Simulation summary

With r²SCAN, we obtain for CaBi2O4 (space group Fd-3m) an enthalpy of formation of -1.72 eV/atom.
With BEEF-vdW, we obtain for TiV3Si2C6 (space group P3m1) an enthalpy of formation of 0.01 eV/atom.
Calculations on CH2As4 (space group P1) with PET-OMat-S+D3(BJ) (machine-learned potential) (remark: doubtful: it relaxed to a cell whose proportions differ from the given one's by over 8%) yield an enthalpy of formation of 0.39 eV/atom.
Calculations on ordered Sc0.8Ga0.2N (space group I4/m) with LAK (remark: doubtful: it includes the strain energy of another functional's geometry) yield an enthalpy of formation of -1.67 eV/atom.
Calculations on Lu2CN2O2 (space group P-3m1) with PBEsol yield an enthalpy of formation of -2.22 eV/atom.
Calculations on Co3Zn2Pb (space group P-3m1) with r²SCAN yield an enthalpy of formation of 0.32 eV/atom.
Calculations on HfFe2Ge (space group Fm-3m) with vdW-DF yield an enthalpy of formation of -0.21 eV/atom.
With PBEsol, we obtain for ZnGa2GeO6 (space group P-6m2) an enthalpy of formation of -1.58 eV/atom.
With PBEsol, we obtain for Y6Ga2N (space group Fm-3m) an enthalpy of formation of -0.68 eV/atom.
With SevenNet-0 (machine-learned potential), we obtain for MgTlO6I (space group P312) an enthalpy of formation of -1.00 eV/atom.
Calculations on ZnPd2In (space group P63/mmc) with LDA yield an enthalpy of formation of -0.37 eV/atom.
Calculations on Y2Pt4PbGa (space group P312) with BEEF-vdW (remark: doubtful: it includes the strain energy of another functional's geometry) yield an enthalpy of formation of -0.86 eV/atom.